Computed values

Q: What does PET-OMat-S (machine-learned potential) give for MoIrSiGe (Pmm2)?
A: The lowest zone-center optical phonon frequency (negative if imaginary) is 39.98 1/cm.

Q: What does SevenNet-l3i5 (machine-learned potential) give for RuCoIrSi6 (Imm2, no. 44) (remark: doubtful: it relaxed to a cell whose proportions differ from the given one's by over 8%)?
A: The atomic volume is 14.1 Å3/atom.

Q: What does HSE03 give for iron(III) oxychloride (FeOCl) (P2/c, no. 13) (-1.5% strain along [100], no Poisson relaxation)?
A: The net magnetic moment μ is 0.00 μB/atom.

Task: estimate the r²SCAN result for InCuSc2O4 (P-6m2, no. 187) (at the lattice parameters of InCuGa2O4).
Answer: elastic stiffness constant C44 5.55 GPa and VRH Poisson's ratio 0.412